Calculated properties

Calculations on TlTeO2F (Cm) with DFT-r2SCAN yield a density ρ of 6.31 g/cm^3, an E_hull (compound itself excluded from the hull) of 95 meV atom⁻¹ and an atomization energy per atom of 3.48 eV atom⁻¹.
With DFT-HSE06, we obtain for CrSCl (I41md) a calculated band gap of 2.75 eV.
With DFT-PBEsol, we obtain for LiMgIrZn (F-43m) a density ρ of 8.42 g/cm^3 and a density of states at the Fermi energy of 0.29 per eV per atom.
With DFT-HSE06, we obtain for layered LiCrO2 (R-3m) a calculated min. direct gap of 5.03 eV and a density ρ of 4.35 g/cm^3.
Calculations on CaCu5-type YCu5 with r2SCAN, from the optical spectrum yield a Drude plasma energy ħω_p of 6.05 eV.
With DFT-HSE06, we obtain for Ge4Te3I2 (Cm, #8) a calculated min. direct gap of 1.28 eV.
Calculations on LiCaP (P6_3/mmc, #194) with r2SCAN+rVV10 yield a lowest zone-center optical phonon frequency of 108 1/cm, a highest Γ-point phonon frequency including LO–TO splitting of 502 1/cm and a mean polar phonon frequency of 119 1/cm.
Calculations on In2S2Br (C2/m, #12) with DFT-r2SCAN yield an electron effective mass m* of 0.39 m_0.
With r2SCAN+rVV10, we obtain for CsGeBr3 (Amm2, #38) a density ρ of 4.27 g/cm^3, an E_hull (compound itself excluded from the hull) of -25 meV atom⁻¹ and an atomization energy per atom of 3.09 eV atom⁻¹.
Calculations on La2CO (R-3m, #166) with DFT-r2SCAN yield a ΔHf of -1.59 eV atom⁻¹.
Calculations on GaSi2N2 (P-3m1) with r2SCAN+rVV10 yield a net magnetic moment μ of 0.00 μB/atom.
Calculations on PON (P2_12_12_1, #19) with an optimally tuned hybrid yield a calculated band gap of 7.57 eV.